At the r2SCAN+rVV10 level, the (101) CH$_{3}$NH$_{3}$AsO$_{2}$·H$_{2}$O surface (P2$_{1}$) (terminated by half a plane of H, with 2 H, N (out of HN) and C beneath and, on the other side, terminated by H (out of HN), with O, half a plane of H, 2 H, O, 2 H, HN and C beneath) shows a γ$_{avg}$ of 0.24 J/m^2, a position of filled surface states above the valence band edge of 0.10 eV and an isotropic part of the mean tensile surface stress of 0.1 N/m.
At the r²SCAN level, the (10$\bar{1}$2) NdAuSn surface (P6$_{3}$mc) (terminated by half a plane of Au, with Sn and 2 Nd beneath and, on the other side, terminated by half a plane of Au, with Sn beneath) shows a γ$_{avg}$ of 1.04 J/m^2 and an isotropic part of the mean tensile surface stress of 0.7 N/m.
At the r²SCAN level, the (111) surface of Ti2C (Fd-3m) (ending in C over 4 Ti and, on the other side, ending in 4 Ti over 3 C) shows a γ$_{avg}$ of 2.73 J/m^2 and an isotropic part of the mean tensile surface stress of 0.9 N/m.
According to r²SCAN, the (100) Y$_{2}$IrPtSi$_{4}$ surface (Amm2) (YIrSi$_{2}$-terminated, with YPtSi$_{2}$ beneath and, on the other side, YPtSi$_{2}$-terminated, with YIrSi$_{2}$ beneath) has a γ$_{avg}$ of 1.35 J/m^2 and an isotropic part of the mean tensile surface stress of 1.9 N/m.
At the r²SCAN level, the (12$\bar{3}$) Y$_{4}$Zr$_{3}$O$_{12}$ surface (P1) (Y$_{4}$Zr$_{3}$O$_{12}$-terminated, with Y$_{4}$Zr$_{3}$O$_{12}$ beneath) shows a γ$_{avg}$ of 1.36 J/m^2, a position of filled surface states above the valence band edge of 0.71 eV, an unoccupied surface-state depth (E$_{c}$ − E$_{ss}$) of 0.37 eV and an isotropic part of the mean tensile surface stress of 1.3 N/m.
According to r²SCAN, the (110) surface of CrIr3 (Pm-3m) (ending in CrIr over 2 Ir and, on the other side, ending in 2 Ir over CrIr) has a γ$_{avg}$ of 3.06 J/m^2 and an isotropic part of the mean tensile surface stress of 2.1 N/m.
At the r²SCAN level, the (010) Ni$_{4}$Sn$_{3}$Sb surface (Pmm2) (terminated by half a plane of Ni, with SnSb beneath and, on the other side, terminated by half a plane of Ni, with 2 Sn beneath) shows a γ$_{avg}$ of 1.74 J/m^2 and an isotropic part of the mean tensile surface stress of 1.2 N/m.
According to r²SCAN, the (100) PuSn$_{3}$ surface (Pm$\bar{3}$m) (PuSn-terminated, with 2 Sn beneath and, on the other side, terminated by 2 Sn, with PuSn beneath) has a γ$_{avg}$ of 0.79 J/m^2 and an isotropic part of the mean tensile surface stress of 1.3 N/m.
At the r²SCAN level, the (001) FeCo$_{2}$Ge$_{2}$ surface (Pmma) (Ge-terminated, with Co beneath and, on the other side, Ge-terminated, with 2 Co beneath) shows a γ$_{avg}$ of 1.48 J/m^2 and an isotropic part of the mean tensile surface stress of 1.0 N/m.
According to r²SCAN, the (10-10) surface of LaInTeO6 (P312) (ending in In over 2 O and, on the other side, ending in La over 2 O) has a γ$_{avg}$ of 1.24 J/m^2, a position of filled surface states above the valence band edge of 0.34 eV, an unoccupied surface-state depth (E$_{c}$ − E$_{ss}$) of 0.44 eV and an isotropic part of the mean tensile surface stress of 0.2 N/m.
At the r2SCAN+rVV10 level, the (100) AgIn$_{3}$Sb$_{2}$Te$_{2}$ surface (P$\bar{4}$m2) (In$_{2}$SbTe-terminated, with AgInSbTe beneath and, on the other side, AgInSbTe-terminated, with In$_{2}$SbTe beneath) shows a γ$_{avg}$ of 0.51 J/m^2 and an isotropic part of the mean tensile surface stress of 0.3 N/m.
At the r²SCAN level, the (100) Pd$_{8}$Ge surface (I4/mmm) (Pd$_{2}$Ge-terminated, with 3 Pd beneath and, on the other side, terminated by 3 Pd, with 3 Pd beneath) shows a γ$_{avg}$ of 1.60 J/m^2 and an isotropic part of the mean tensile surface stress of 1.5 N/m.
At the r²SCAN level, the (101) MoSi2-type Zr$_{2}$Pd surface (Zr-terminated, with Zr beneath and, on the other side, Pd-terminated, with Zr beneath) shows a γ$_{avg}$ of 1.98 J/m^2 and an isotropic part of the mean tensile surface stress of 1.7 N/m.
According to r²SCAN, the (100) CrNiAs$_{2}$ surface (Pnnm) (As-terminated, with CrNi beneath) has a γ$_{avg}$ of 1.52 J/m^2 and an isotropic part of the mean tensile surface stress of 2.0 N/m.
According to r2SCAN+rVV10, the (001) surface of AgCuCdSiTe4 (I-4) (ending in half a plane of AgCu over 2 Te) has a γ$_{avg}$ of 0.52 J/m^2 and an isotropic part of the mean tensile surface stress of 0.2 N/m.
At the r²SCAN level, the (01-12) surface of Ba3Sc4O9 (R-3m) (ending in BaO over O and, on the other side, ending in O over Ba) shows a γ$_{avg}$ of 0.94 J/m^2 and an isotropic part of the mean tensile surface stress of 1.3 N/m.
At the r²SCAN level, the (001) nickel disilicide surface (Cmce) (terminated by half a plane of Si, with Si beneath) shows a γ$_{avg}$ of 1.49 J/m^2 and an isotropic part of the mean tensile surface stress of -0.4 N/m.
According to r²SCAN, the (111) YCu$_{3}$O$_{4}$ surface (Pm$\bar{3}$n) (Y-terminated, with Cu$_{3}$O$_{4}$ beneath and, on the other side, Cu$_{3}$O$_{4}$-terminated, with Y beneath) has a γ$_{avg}$ of 1.10 J/m^2 and an isotropic part of the mean tensile surface stress of 2.1 N/m.
At the r²SCAN level, the (0001) zeta-Cu$_{10}$Sn$_{3}$ surface (P6$_{3}$/m) (terminated by 4 Cu, with Cu beneath and, on the other side, CuSn$_{3}$-terminated, with 4 Cu beneath) shows a γ$_{avg}$ of 1.21 J/m^2 and an isotropic part of the mean tensile surface stress of 3.0 N/m.
At the r²SCAN level, the (112) Sr$_{2}$Mn$_{3}$Bi$_{2}$O$_{2}$ surface (I4/mmm) (terminated by 3 Mn, with Sr beneath and, on the other side, Sr-terminated, with Bi beneath) shows a γ$_{avg}$ of 0.92 J/m^2 and an isotropic part of the mean tensile surface stress of 1.2 N/m.
According to r²SCAN, the (311) spinel Ni$_{3}$O$_{4}$ surface (terminated by 3 O, with O beneath and, on the other side, Ni-terminated, with 3 O beneath) has a γ$_{avg}$ of 1.42 J/m^2 and an isotropic part of the mean tensile surface stress of 1.1 N/m.
According to r²SCAN, the (101) ScFe$_{4}$Al$_{8}$ surface (I4/mmm) (ScFe$_{2}$Al$_{2}$-terminated, with Al beneath and, on the other side, Al-terminated, with Al and Fe$_{2}$Al$_{2}$ beneath) has a γ$_{avg}$ of 1.91 J/m^2 and an isotropic part of the mean tensile surface stress of 0.6 N/m.
At the r²SCAN level, the (111) LuCu$_{2}$O$_{4}$ surface (C2/c) (O-terminated, with O and LuO beneath and, on the other side, Cu-terminated, with O beneath) shows a γ$_{avg}$ of 1.36 J/m^2, a position of filled surface states above the valence band edge of 0.25 eV and an isotropic part of the mean tensile surface stress of 1.6 N/m.
At the r²SCAN level, the (001) In$_{3}$GaN$_{4}$ surface (Cm) (terminated by half a plane of In, with In and N beneath and, on the other side, terminated by half a plane of In, with N beneath) shows a γ$_{avg}$ of 2.18 J/m^2 and an isotropic part of the mean tensile surface stress of 0.0 N/m.